ZnNiPt₂ [No. 139] by MACE-MPA-0 (machine-learned potential) → Hill-averaged shear modulus GH 67.75 GPa, Hill-averaged Young's modulus 182.2 GPa, elastic stiffness coefficient c11 263.2 GPa, elastic stiffness coefficient c12 148.9 GPa, elastic stiffness coefficient c13 173.6 GPa, elastic stiffness coefficient c33 245.0 GPa